crystal; space group; theory; remark; net magnetic moment μ [Bohr magnetons per atom]
Ta6C3N; R3, no. 146; vdW-DF-cx; -; 0.00
ThAsS; P4/nmm, no. 129; rev-vdW-DF2; -; 0.00
mullite-type Bi2Fe4O9; -; r2SCAN; -; 0.00
VIrBe4; P63mc; r2SCAN; -; 0.29
K4MgCl6; Im-3m, no. 229; r2SCAN+rVV10; -; 0.00
Cu2ZnGeSe2S2; C2, no. 5; r2SCAN; -; 0.00
CuAlGeSe4; I-4, no. 82; r2SCANh; -; 0.00
ZrVCl6; P-31c, no. 163; r2SCAN+U+rVV10; the magnetic order is undecided; 0.00
Y2Cu2O5; Pnma, no. 62; r2SCAN+U; -; 0.00
CdAlBiTe; Pmn2_1, no. 31; r2SCANh; -; 0.00
BiScS3; R3c, no. 161; r2SCAN+rVV10; -; 0.00
CdZnSeS; R3m; HSE06+D3; -; 0.00